DFT results

Pb3Sn3S2Se4(10-10) [P-3m1, #164] (thickness t = 3.6 Å) was studied in HISS, where its calculated band gap equals 1.40 eV.